- NbZrTi2O8 in I-4m2: SevenNet-0 (machine-learned potential) E_form -2.87 eV atom⁻¹
- Fe2 Ga10 Hf1 Sr1 in Pmmm: LDA E_form -0.34 eV atom⁻¹